Formula & Symmetry & Theory & Volume [Å³ per atom] \\
\hline
CdSnBi$_2$ & P4/mmm & rVV10 & 30.1 \\